- VMoCr2 in P4/mmm: r2SCAN meta-GGA cell volume per atom 13.2 Å^3/atom
- MnTlAsI6 in P312: r2SCAN+U+rVV10 average Bader volume of Tl 32.6 Å^3, average Bader volume of Mn 13.6 Å^3, average Bader volume of As 18.5 Å^3, average Bader volume of I 47.3 Å^3